DD-r²SCAN gives Pt substituting for Mg in MgO (magnesium oxide) [Fm-3m, cubic] (net spin 2 μB at charge 0 and 1 μB at charge -1) (remark: such barriers missed their lab check, and real ones can be far lower) a Marcus capture barrier (electron capture at charge 0) of 0.16 eV.
r²SCAN with HSE06 band edges gives Co on Y's site in rhombohedral YOF [R-3m] (with the pure elements as reservoirs) (remark: not checked against measurements) a formation energy with Fermi level in mid gap of 7.79 eV and a most stable charge with Fermi level in mid gap of -1 e.
PBEsol on HSE06 geometries gives interstitial H (charge -1; 3.1 Å into the amorphous SiO2 from the interface; nearest its centre are H at 0.0 Å, Si at 1.5 Å and O at 2.5 Å) in a stack of interface model of monoclinic HfO2(001) on a-SiO2 (remark: atoms' shifts narrowly missed their lab check; one small model of the interface) an initial-state Si 2p binding-energy shift caused by the defect (one atom 3.8 Å from the defect's centre, the lower in value of 2 sorts there) of -0.18 eV and an initial-state Si 2p binding-energy shift caused by the defect (one atom 3.8 Å from the defect's centre, the higher in value of 2 sorts there) of -0.12 eV.
r2SCAN predicts that an O atom (bonded to 2 In and 2 Zn; 3.35 Å from the defect) at an O vacancy (charge 0; the missing O was bonded to 2 In and 2 Zn; nearest metals In at 1.6 Å, Zn at 1.9 Å, In at 2.2 Å, Zn at 2.7 Å and In at 3.8 Å) in indium zinc oxide (amorphous, 5 In per 1 Zn) (remark: such values missed their lab check; a learned potential made the glass; it may ionize in a larger cell) has a quadrupole coupling C_Q of ¹⁷O of 2.07 MHz and a field-gradient asymmetry η of 0.66.
r²SCAN on HSE06 geometries predicts that Mg substituting for Hf paired with Si substituting for Hf in HfO2 (hafnium oxide) [Pca21, orthorhombic] (charge -1, spin 1/2, about C1 symmetry, nucleus: Mg with 6 O at 2.03 to 2.40 Å, part of the defect, 2.84 Å from the atom with the most spin) (remark: this charge is never the stable one; the electron may be partly the host's own; the isotropic part lacks core polarization) has an isotropic ²⁵Mg hyperfine coupling a of 0.53 MHz and an axial ²⁵Mg hyperfine coupling b (A∥ = a + 2b) of -0.14 MHz.
r2SCAN predicts that an O atom (bonded to 3 In; 3.04 Å from the defect) at interstitial H (charge -1; as H on metal; nearest metals In at 1.7 Å, In at 2.2 Å, In at 2.6 Å, In at 2.8 Å and In at 2.9 Å) in amorphous In2O3 (remark: such values missed their lab check; a learned potential made the glass; usually not the lowest form at this charge) has a quadrupole coupling C_Q of ¹⁷O of 5.32 MHz and a field-gradient asymmetry η of 0.34.
r²SCAN+rVV10 gives the band of the Si-O stretch of OH bonded to Si (the higher in wavenumber of 2 such; 2 modes per cell) at the reacting site before the step O-H* + O-Hf(C5H5)(NMe2)2* → (O)2Hf(C5H5)(NMe2)* + HNMe2 (earlier: HfCp(NMe2)3 binds at O-H and loses NMe2 as HNMe2) on amorphous SiO2 with a surface OH density of 4.1 nm⁻² (1.5 nm² cell) (remark: such values missed their lab check in r2SCAN+rVV10; one small patch, and a learned potential made the glass) a harmonic wavenumber (intensity-weighted mean) of 1002 cm-1 and a harmonic wavenumber with D in place of H of 1007 cm-1.
B3LYP-D4/C-PCM gives the aqueous cleavage of the Si-O bond of Si(CH3)(OH)2-OSi(OH)3 (a cluster model of a low-k organosilicate) by HF with HCl (3 further explicit waters, etchant at 1 mol/L, its parts already together, associative path) (remark: this method missed its lab check) a Gibbs energy rise at 25 °C (between the two points that set ωB97M-V's barrier) of 38.7 kJ/mol.
HSE06 gives a regular Si-O bond near the interface of HfO2/nitrided SiO2 on Si(001) (1.4 Å into the amorphous SiO2 from interface 2, the first interface of SiO2 with HfO2, total charge 0, reaction: Si-O + H2 → Si-H + H-O) (remark: one path at one site in one model; an end point may not be fully relaxed; the reactants have a lower arrangement; not checked against measurements) an energy of the initial state relative to the neutral site alone and H2 in the gas of 0.20 eV.
r²SCAN+rVV10 gives Nb substituting for W next to C substituting for Se in free-standing single-layer 2H-WSe2 (remark: not checked against measurements) a binding energy (positive if they attract) (between neutral defects) of -0.07 eV.
r2SCAN gives diffusion of interstitial Mn in ZrB2 (zirconium boride) [P6/mmm, hexagonal] (remark: not checked against measurements) a migration barrier (within the (001) plane) of 1.62 eV, a migration barrier (in all three dimensions) of 1.76 eV, an energy of the true interstitial above the lowest form, where it takes a host atom's site of 0.76 eV and a migration barrier as a true interstitial, never resting on a host atom's site of 0.86 eV.
LAK on r²SCAN geometries predicts that an O atom (bonded to 4 Zn; 2.77 Å from the defect) at an O vacancy with one H 2.9 Å away (charge -1; as H on metal; the missing O was bonded to 1 Ga and 3 Zn; the metals nearest to the vacant site are Zn at 1.7 Å, Ga at 1.7 Å, Zn at 1.7 Å, Zn at 2.6 Å and Zn at 2.9 Å) in a-InGaZnO (In:Ga:Zn = 1:3:6) (remark: such values missed their lab check; a learned potential made the glass; metals trap two of the electrons, and in HSE06 such forms are almost never as stable as charge +1) has a quadrupole coupling C_Q of ¹⁷O of -2.61 MHz.
HSE06 predicts that Si_Al defect near the interface between amorphous Al2O3 and the amorphous SiO2 beneath it (1.0 Å into the amorphous Al2O3 from interface 2, at a site bonded to 4 O) (remark: one site in one model) has a net spin moment (charge state -1) of 0.00 μB, a length of the Si atom's shortest bond, to O (charge state -1) of 1.725 Å and an intrinsic atomic orbital (IAO) charge of the Si atom (charge state -1) of 1.22 e.
r²SCAN+rVV10 predicts that the band of the antisymmetric Mo-O stretch of O bonded to Mo and Ru (one mode per cell) at the reacting site before the step MoO2Cl* → MoO2* + Cl* (earlier: MoO2Cl2 dissociates at its bond to Cl) on uncovered (0001) face of ruthenium (1.0 nm² cell) (remark: not checked against measurements) has an infrared intensity (per cell, field normal to the surface) of 0.0 km/mol.
r2SCAN predicts that a Ga atom (bonded to 4 O; 3.96 Å from the defect) at interstitial H (charge -1; as H on metal; nearest metals Ga at 1.6 Å, Zn at 1.8 Å, Ga at 3.0 Å, Ga at 3.1 Å and Ga at 3.2 Å) in amorphous Ga-Zn oxide (Ga:Zn = 2:1) (remark: not checked against measurements; a learned potential made the glass; usually not the lowest form at this charge; includes a lasting rearrangement of the glass; without the cell's charged background, about 0.2 eV higher per unit of positive charge; with the core hole its sign may differ) has an initial-state Ga 1s binding-energy shift (relative to its element's mean in the defect-free film) of -0.06 eV and an initial-state Ga 1s binding-energy shift (relative to the same atom without the defect) of -0.13 eV.
r²SCAN+rVV10 predicts that interstitial O near the interface of amorphous HfO2 on monolayer WSe2 (0.1 Å into the monolayer WSe2 from interface 1, bonded to 1 Hf + 1 Se at charge 0, bonded to 3 Hf at charge -2) (remark: one site in one model; shallow levels aren't counted; the defect moves or rebonds away from this site; its depth differs with its charge) has a stable charge across the gap of monolayer WSe2 of -2 e.
r²SCAN+rVV10//rev-vdW-DF2 predicts that CC(O)CO adsorbed on the Ir(100) surface (remark: the same calculation in rev-vdW-DF2 missed its lab check) has a formation energy (against CH4(g), H2O(g) and H2(g)) of 4.97 eV.
PBEsol gives interstitial O next to a vacancy of Cu in Cu3Al [Pmmn] (vacancy on the 4e Cu site, with the a axis shorter than b) (remark: not checked against measurements; a lower pair with a displaced host atom isn't counted) a formation energy relative to that of O's most stable site (extreme Cu-rich limit, where a native defect costs no energy) of 0.20 eV, a formation energy relative to that of O's most stable site (extreme Al-rich limit, where a native defect costs no energy) of 0.06 eV and a formation energy relative to that of O's most stable site (chemical potentials midway between their two extremes) of 0.10 eV.
harmonic transition-state theory on rev-vdW-DF2 predicts that WCl6(a) → WCl5(a) + Cl(a) on Si-terminated t-WSi2(112) predosed to a coverage of 4.8 I atoms/nm² (1.24 nm² cell) (remark: this method missed its lab check on clean surfaces' barriers; the saddle has no imaginary mode on a rigid slab; the layer rearranges into a higher form than its reference, and a lower one may exist; may be too fast, as any rise to the separated fragments isn't counted) has a log10 of the reaction probability per collision from the gas (300 °C, if the layer doesn't block it) of -2.4.
LAK on r²SCAN geometries predicts that a Ga atom (bonded to 4 O at 1.84 to 1.88 Å) in a-InGaZnO (In:Ga:Zn = 2:3:1) (defect-free, quenched sample 4) (remark: such values missed their lab check; a learned potential made the glass) has a quadrupole coupling C_Q of ⁷¹Ga of 11.3 MHz.
harmonic transition-state theory on optB88-vdW//rev-vdW-DF2 predicts that the reaction Ru(Me-amd)2(CO)2* → Ru(CH3NC(CH3)NCH2)(Me-amd)(CO)2* + H* on Al-terminated RuAl(100) precovered with 13.6 H per nm² (1.61 nm² cell, Me-amd: N,N'-dimethylacetamidinate) (remark: the same calculation in rev-vdW-DF2 missed its lab check on clean surfaces' barriers; may be too fast, as any rise to the separated fragments isn't counted) has a log10 of the forward rate constant in s⁻¹ (200 °C) of 1.9, a log10 of the forward rate constant in s⁻¹ (300 °C) of 3.5, a log10 of the forward rate constant in s⁻¹ (400 °C) of 4.7 and a log10 of the reaction probability per collision from the gas (300 °C, if the layer doesn't block it) of 0.0.
HSE06 on r²SCAN geometries predicts that an In atom (bonded to 5 O; 2.60 Å from the defect) at interstitial H (charge +1; as a hydroxyl; nearest metals In at 2.6 Å, Zn at 2.6 Å, In at 2.6 Å, In at 2.7 Å and In at 3.2 Å) in indium zinc oxide (amorphous, 1 In per 1 Zn) (remark: such values missed their lab check, which had only other elements; a learned potential made the glass) has a quadrupole coupling C_Q of ¹¹⁵In of -374 MHz.
B3LYP-D4/C-PCM gives the fourth transition state in the aqueous cleavage of the Si-Si bond of SiF2-Si on an edge of a ten-atom cage cut from silicon and capped with H, as on a (100) face (a cluster model of silicon) by water (helped by NH3) (3 further explicit waters, etchant at 1 mol/L, associative path; at this point: H transfer) a Si-Si distance (bond to the leaving group) of 4.132 Å and a magnitude of the imaginary frequency of 663 cm-1.
r2SCAN gives a freestanding nanowire (growth direction [110], diameter 0.93 nm) of intermetallic TiAl [P4/mmm, tetragonal] (indices of the four-atom cell, 12 atoms per repeat, as Al6Ti6) (remark: this method missed its lab check on elements' work functions; magnetic here, unlike the bulk, perhaps spuriously) a work function of 4.09 eV.